Simulation summary

compound  case  functional  remark  E_f at the electrode's E_F (N2 and O2 molecule references) [eV]
N on O's site in a stack of orthorhombic Hf0.5Zr0.5O2 between TiN(111) electrodes with 5.6 more O per nm²  1.3 Å from the electrode's outer plane at interface 2, at a site bonded to 3 Ti + 1 Zr, 6.3×10¹³ per cm²  LAK  one site in one model; not checked against measurements  2.27